Calculations on Ir incorporated on the Ge sublattice (IrGe) in zincblende Ge₀.₅Si₀.₅ (ordered cell, neutral defect with 1 unpaired spin) with HSE06 (partly with r2SCAN force constants) + T-matrix (remark: not checked against measurements; leaves out scattering by the defect's spin or reorientation; from a small supercell, whose images affect the defect strongly; the real, disordered material conducts heat much less well) yield a lowest-lying phonon scattering resonance frequency, phase-shift derived, sharp or broad of 1.5 THz.
With HSE06 (partly with r2SCAN force constants) + T-matrix, we obtain for Fe incorporated on the Al sublattice (FeAl) in AlN (aluminum nitride) (neutral defect with 5 unpaired electrons) (remark: not checked against measurements; leaves out scattering by the defect's spin or reorientation) a lowest-lying phonon scattering resonance frequency, phase-shift derived, sharp or broad of 6.1 THz.
With HSE06 (partly with r2SCAN force constants) + T-matrix, we obtain for F on Se's site in zinc-blende ZnSe (space group F-43m) (charge +1, F relaxed off the site) (remark: not checked against measurements; the defect's scattering is probably a little low; a charged defect's resonance can depend on the cell's size) a lowest-lying phonon scattering resonance frequency, phase-shift derived, sharp or broad of 2.9 THz.
With HSE06 (partly with r2SCAN force constants) + T-matrix, we obtain for an interstitial Co atom (Coᵢ) in 4H-silicon carbide (polytype 4H, +1 charge state, 2 unpaired electrons) (remark: not checked against measurements; the defect's scattering is probably a little low; a charged defect's resonance can depend on the cell's size; leaves out scattering by the defect's spin or reorientation) a lowest-lying phonon scattering resonance frequency, phase-shift derived, sharp or broad of 5.3 THz.
With r2SCAN + T-matrix, we obtain for P incorporated on the Ga sublattice (PGa) in β-gallium(III) oxide (space group C2/m) (charge state q = +2, on a Ga lattice site with tetrahedral coordination) (remark: not checked against measurements; the defect's scattering is probably a little low; a charged defect's resonance can depend on the cell's size) a lowest-lying phonon scattering resonance frequency, phase-shift derived, sharp or broad of 3.7 THz.
Calculations on an interstitial Al atom (Alᵢ) in GaP (gallium(III) phosphide) (charge state +1) with HSE06 (partly with r2SCAN force constants) + T-matrix (remark: not checked against measurements; the defect's scattering is probably a little low; a charged defect's resonance can depend on the cell's size) yield a lowest-lying phonon scattering resonance frequency, phase-shift derived, sharp or broad of 2.0 THz.
With r2SCAN + T-matrix, we obtain for Au incorporated on the Ga sublattice (AuGa) in GaAs (gallium(III) arsenide) (neutral defect with 2 unpaired electrons) (remark: not checked against measurements; leaves out scattering by the defect's spin or reorientation; rough, as its electronic state depends on the k-points; sensitive to a small gap between the defect's levels) a lowest-lying phonon scattering resonance frequency, phase-shift derived, sharp or broad of 1.3 THz.
Calculations on Zn on B's site in c-BN (charge +1, 2 unpaired electrons) with PBEsol (partly with r2SCAN force constants) + T-matrix (remark: not checked against measurements; the defect's scattering is probably a little low; a charged defect's resonance can depend on the cell's size; leaves out scattering by the defect's spin or reorientation; rough, as its spin state depends on the k-points) yield a lowest-lying phonon scattering resonance frequency, phase-shift derived, sharp or broad of 6.3 THz.
With r2SCAN + T-matrix, we obtain for O incorporated on the N sublattice (ON) in beta-silicon nitride (N 2c site on the threefold axis, -1 charge state) (remark: not checked against measurements; the defect's scattering is probably a little low; a charged defect's resonance can depend on the cell's size; this method makes the pure crystal's conductivity far too high) a lowest-lying phonon scattering resonance frequency, phase-shift derived, sharp or broad of 5.4 THz.
With r2SCAN + T-matrix, we obtain for oxygen vacancies in c-indium(III) oxide (charge state +2) (remark: not checked against measurements; the defect's scattering is probably a little low; a charged defect's resonance can depend on the cell's size; the change in the bonds probably reaches beyond the atoms calculated; a lower structure may have been missed; this charge state may not be the stable one) a lowest-lying phonon scattering resonance frequency, phase-shift derived, sharp or broad of 3.8 THz.
With PBEsol (partly with r2SCAN force constants) + T-matrix, we obtain for F at a substitutional site (FSi) in Si (silicon) (charge state +1, F relaxed off-center) (remark: not checked against measurements; from a small supercell, whose images affect the defect strongly; rough, as an atom is too loosely held to be harmonic) a lowest-lying phonon scattering resonance frequency, phase-shift derived, sharp or broad of 1.4 THz.
Calculations on Mn incorporated on the Al sublattice (MnAl) in alpha-aluminum oxide (space group R3̄c) (-1 charge state with 5 unpaired e⁻) with HSE06 (partly with r2SCAN force constants) + T-matrix (remark: not checked against measurements; the defect's scattering is probably a little low; a charged defect's resonance can depend on the cell's size; leaves out scattering by the defect's spin or reorientation) yield a lowest-lying phonon scattering resonance frequency, phase-shift derived, sharp or broad of 5.2 THz.